First-principles data

| compound | symmetry | system | theory | remark | result |
|---|---|---|---|---|---|
| cubic Nb | No. 229 | free-standing 1.17 nm thick (110) film, slab of 5 atomic layers, ordered H adlayer (6.4 atoms/nm²) on the top surface, 300 K, transport along [001] | RPBE on rescaled r2SCAN geometries | not checked against measurements | width-normalised Sharvin conductance GSh/W 22.3 G₀/nm; ballistic electrical conductance divided by cross-section area 1.46 ×10¹⁵ S/m²; Sharvin conductance per unit area relative to the bulk value 0.771; (σ/τ)/(σ/τ)_bulk at equal constant τ 0.670; ballistic conductance normalised by that of the bare film for the same transport direction 0.898 |
| cubic Ni | No. 225 | free-standing 1.4 nm thick (111) film, at 300 K, for charge transport in the [1-21] direction in a slab of 7 atomic planes | RPBE on rescaled PBEsol geometries | not checked against measurements | width-normalized ballistic conductance at ΔEF = -0.2 eV 26.5 G₀/nm; width-normalized ballistic conductance at ΔEF = -0.1 eV 26.4 G₀/nm; width-normalized ballistic conductance at ΔEF = +0.1 eV 28.0 G₀/nm; width-normalized ballistic conductance at ΔEF = +0.2 eV 25.6 G₀/nm |
| hexagonal Re | No. 194 | free-standing 1.78 nm thick (0001) film, at 300 K, for charge transport in the [1-100] direction in a slab of 8 atomic planes | PBEsol + non-self-consistent spin-orbit coupling on rescaled r2SCAN geometries | not checked against measurements | width-normalized ballistic conductance at ΔEF = -0.2 eV 27.1 G₀/nm; width-normalized ballistic conductance at ΔEF = -0.1 eV 25.9 G₀/nm; width-normalized ballistic conductance at ΔEF = +0.1 eV 22.0 G₀/nm; width-normalized ballistic conductance at ΔEF = +0.2 eV 21.3 G₀/nm |
| cubic CTa | No. 225 | free-standing 0.39 nm thick (111) film, 3 atomic layers thick, Ta-terminated top and bottom, current in the [10-1] direction at 300 K | PBEsol + non-self-consistent spin-orbit coupling on rescaled r2SCAN geometries | not checked against measurements | width-normalized ballistic conductance at ΔEF = -0.2 eV 5.71 G₀/nm; width-normalized ballistic conductance at ΔEF = -0.1 eV 4.97 G₀/nm; width-normalized ballistic conductance at ΔEF = +0.1 eV 4.55 G₀/nm; width-normalized ballistic conductance at ΔEF = +0.2 eV 4.23 G₀/nm |
| cubic Ir | No. 225 | free-standing 5.01 nm thick (100) film, at 300 K, for charge transport in the [011] direction in a slab of 26 atomic planes | PBEsol + non-self-consistent spin-orbit coupling on rescaled r2SCAN geometries | not checked against measurements | width-normalised Sharvin conductance GSh/W 98.0 G₀/nm; ballistic electrical conductance divided by cross-section area 1.52 ×10¹⁵ S/m²; Sharvin conductance per unit area relative to the bulk value 0.785; (σ/τ)/(σ/τ)_bulk at equal constant τ 0.685 |
| tetragonal Al₃Ru₂ | No. 139 | free-standing 1.26 nm thick (101) film, 21 atomic planes thick, aluminum outermost on each side, initially 0.58 Å from the aluminum plane beneath, conduction along [010] at 300 K | PBEsol + non-self-consistent spin-orbit coupling on rescaled r2SCAN geometries | not checked against measurements | width-normalised Sharvin conductance GSh/W 8.54 G₀/nm; ballistic electrical conductance divided by cross-section area 0.525 ×10¹⁵ S/m²; Sharvin conductance per unit area relative to the bulk value 1.07; (σ/τ)/(σ/τ)_bulk at equal constant τ 0.778 |
| cubic Au | No. 225 | free-standing 5 nm thick (111) film, at 300 K, for charge transport in the [10-1] direction in a slab of 21 atomic planes | RPBE on rescaled r2SCAN geometries | not checked against measurements | width-normalised Sharvin conductance GSh/W 56.4 G₀/nm; ballistic electrical conductance divided by cross-section area 0.859 ×10¹⁵ S/m²; Sharvin conductance per unit area relative to the bulk value 0.984; (σ/τ)/(σ/τ)_bulk at equal constant τ 0.947 |
| cubic AlPt | No. 198 | free-standing 0.73 nm thick (100) film, 6 atomic planes, top and bottom Al/Pt-terminated and truncated 0.92 Å above the next Al/Pt plane, ordered N adatoms on the top face at a coverage of 4.2 nm⁻², 300 K, in-plane transport along the less conducting <100> axis | PBEsol on rescaled r2SCAN geometries | not checked against measurements | width-normalised Sharvin conductance GSh/W 2.99 G₀/nm; ballistic electrical conductance divided by cross-section area 0.317 ×10¹⁵ S/m²; Sharvin conductance per unit area relative to the bulk value 1.52; (σ/τ)/(σ/τ)_bulk at equal constant τ 0.996; ballistic conductance normalised by that of the bare film for the same transport direction 0.661 |